Task: estimate the PBEsol on HSE06 geometries result for a substitutional Mn impurity at the B site in cubic BN (charge +2, spin 1, about Td symmetry, nucleus: B with 4 N at 1.54 to 1.58 Å, 2.63 Å from the atom with the most spin, mean of 12 alike).
Answer: isotropic ¹¹B hyperfine coupling a 6.53 MHz, axial ¹¹B hyperfine coupling b (A∥ = a + 2b) 1.74 MHz, quadrupole coupling eQVzz/h of ¹¹B 0.88 MHz and net spin on the atom (in its Voronoi cell) 0.014 electrons

Task: estimate the rev-vdW-DF2 result for the reaction Rh(CH2CHCH2)2* + H* → Rh(CH2CHCH2)* + CH3CHCH2* on Rh(100) (remark: the saddle is only one stage's, and another may be higher; DFT didn't follow the whole path).
Answer: Rh-C distance in the transition state (breaking bond) 2.50 Å, C-H distance in the transition state (forming bond) 1.48 Å, magnitude of the transition state's imaginary frequency (rigid slab) 935 cm-1, net Bader charge on the adsorbate in the transition state -0.21 e and zero-point correction to the forward barrier 0.00 eV

Q: What does PBEsol on r²SCAN+rVV10 geometries give for an orthorhombic (Pca2_1) ZrO₂(001) ferroelectric capacitor with Ti-terminated TiN(111) electrodes at zero bias (8 cation planes thick, rock-salt TiN strained to fit the film, abrupt single-domain model, polarization counted from cubic fluorite, with 1 O added for each outermost cation at its top interface, polarized toward the top interface) (remark: not checked against measurements; includes any change in the interface's reconstruction)?
A: The energy change from the stoichiometric interface (relative to O2 at 0 K, uncorrected) is -5.13 eV per O added.

Q: What does rev-vdW-DF2 give for an individual manganese adatom on the surface of monolayer 1T-SnS₂ (remark: the same calculation in r2SCAN+rVV10 missed its lab check on metal adatoms; a closer site of lower spin may have been missed)?
A: The adsorption energy from the free atom (negative if bound) is -3.537 eV.

Task: estimate the RPBE result for diffusion of the F interstitial or interstitialcy along the Σ3 (111)[1-10] symmetric tilt grain boundary in rock-salt TiN (remark: not checked against measurements).
Answer: migration barrier (along [1-10]) 2.03 eV, migration barrier (along [11-2]) 2.03 eV, migration barrier in the easiest direction minus the bulk's 1.09 eV and migration barrier in the easiest direction minus the bulk's, plus the segregation energy -0.80 eV

Task: estimate the HISS result for V_Si near the HfO₂/Si(001) interface (8.5 Å into the Si from interface 2, the lower (001) face of Si against HfO2, at a site bonded to 4 Si) (remark: one site in one model; a nearby site is lower; a lower state of another sort isn't counted; the same calculation in HSE06 missed its lab check).
Answer: transition level above valence band of Si (+1/0) 0.46 eV

Task: estimate the r²SCAN+rVV10 result for MoCl₅ on hydroxylated monoclinic HfO₂(001) with 7.6 bridging OH per nm² (coverage 0.95 per nm², reacted: split into MoCl4 (on Hf and O) and Cl (on Hf), 1 Mo-Cl bond opened) (remark: not checked against measurements; other products may be lower).
Answer: reactive adsorption energy from the gas (negative if exothermic) -2.41 eV

Q: What does r2SCAN give for a substitutional Y impurity at the Ir site in IrSi in Pnma, No. 62 (remark: not checked against measurements)?
A: The solution energy (against bulk Y and bulk Ir) is 1.11 eV.

Task: estimate the LAK on r²SCAN geometries result for SiGe:Zn (F-43m, N_Zn = 3.7×10²⁰ cm⁻³, 1.56% of Ge sites) (ordered alloy, periodically repeated neutral dopants, lattice constants fixed at the undoped r2SCAN values, no SOC) (remark: not checked against measurements).
Answer: energy of the conduction valley at L relative to the band edge (undoped host) 0.451 eV and change on doping in the energy of the conduction valley at L relative to the band edge -0.006 eV

Q: What does HSE06 on r²SCAN geometries give for an O atom (bonded to 2 Ga and 1 Zn; 3.56 Å from the defect) at an O vacancy (charge +2; the missing O was bonded to 2 Ga and 2 Zn; nearest metals Ga at 2.1 Å, Zn at 2.2 Å, Ga at 2.4 Å, Ga at 3.5 Å and Zn at 3.5 Å) in amorphous Ga-Zn oxide (Ga:Zn = 2:1) (remark: such values missed their lab check; a learned potential made the glass; includes a lasting rearrangement of the glass)?
A: The quadrupole coupling C_Q of ¹⁷O is 6.43 MHz.

Q: What does HSE06 give for extra O atom at an interstitial site near the amorphous HfO₂/amorphous SiO₂ interface (5.0 Å deep in a-SiO₂ from interface 1, 1 O + 1 Si bonded in charge state 0, 2 Si bonded in charge state -2) (remark: one site in one model; a metastable level; this method missed its lab check; includes rebonding)?
A: The vertical level above valence band of amorphous HfO2 (charge -1 to 0) is 0.26 eV, the relaxation energy after the vertical transition (charge -1 to 0) is 3.27 eV and the mass-weighted displacement ΔQ between the charge states (0/-1) is 5.7 amu^½ Å.

Task: estimate the RPBE//r²SCAN+rVV10 result for the ligand transfer F* + TiCl4 → Cl* + TiFCl3, which hands Cl to a top Ga atom (originally bonded to 6 F) on GaF₃ (01-12) facet at its site of sixfold coordination (2.01 nm² slab cell) (remark: r2SCAN+rVV10 missed its lab check on barriers; a higher saddle may lie on the way; a more strongly bound state lies off this path; the saddle covers only part of the step; the saddle may be that of another motion).
Answer: overall barrier (largest rise from any state to a later one, desorption included) 0.65 eV

Q: What does r²SCAN+rVV10 with PBEsol's Born charges and ε∞ give for a (001)-oriented SrTiO₃/LaScO₃ perovskite superlattice (1/1 superlattice, fully relaxed, space group Pc, pseudocubic axes with a ≤ b, single domain, 0 K, clamped strain) (remark: this method missed its lab check; the cell is polar, so this may be a frozen ferroelectric's response; omits the quantum motion that keeps real SrTiO3 non-polar)?
A: The permittivity between fields of ±1 MV/cm (normal to the layers) is 36.7, the polarization induced by 1 MV/cm (normal to the layers, in the stiffer sense) is 3.15 μC/cm², the energy density stored at 1 MV/cm (normal to the layers, in the stiffer sense) is 1.56 J/cm³, the polarization induced by 1 MV/cm (normal to the layers, in the softer sense) is 3.17 μC/cm² and the energy density stored at 1 MV/cm (normal to the layers, in the softer sense) is 1.58 J/cm³.

Task: estimate the r²SCAN+rVV10 result for a shorted capacitor of tetragonal (P4mm) PbTiO₃ (001) on SrO-ended SrRuO₃(001) and under Pd(001) (17 cation planes terminated by TiO₂, cubic perovskite SrRuO₃ and fcc Pd electrodes strained to the film, abrupt, single domain, P pointing away from the top electrode) (remark: not checked against measurements; carriers spilled into the film in r2SCAN+rVV10, so barriers and fields reflect a pinned band edge, not the interface).
Answer: out-of-plane zero-field polarization of the structure in the film's middle 69.3 μC/cm² and electric displacement field in the film's middle 66.8 μC/cm²

Q: What does HSE06 give for Zr on In's site next to interstitial F in bixbyite In2O3 in Ia-3 (charge +1, spin 1/2, on the In site with 6 O at a mean 2.19 Å, about C1 symmetry, nucleus: In with 6 O at 2.11 to 2.33 Å, 2.33 Å from the atom with the most spin) (remark: a lower, rearranged state exists; the isotropic part lacks core polarization)?
A: The principal ¹¹⁵In hyperfine value (smallest in size) is -37.3 MHz, the principal ¹¹⁵In hyperfine value (middle in size) is -37.3 MHz and the principal ¹¹⁵In hyperfine value (largest in size) is -41.3 MHz.

Q: What does rev-vdW-DF2 give for the splitting of Al acetylacetonate, Al(acac)*, into Al* and acac* on Al/Ru-terminated RuAl(110) (acac: acetylacetonate) (remark: a much lower path may exist; DFT didn't follow the whole path)?
A: The Al-O distance in the transition state (breaking bond) is 2.69 Å, the magnitude of the transition state's imaginary frequency (rigid slab) is 65 cm-1, the net Bader charge on the adsorbate in the transition state is -0.70 e and the zero-point correction to the forward barrier is -0.11 eV.